First-principles data

crystal & case & method & theoretical Eg [eV] \\
\hline
Sc2AlN3 & (001) film, about 13 Å thick, with In for the outermost Sc & AM05 & 0.25 \\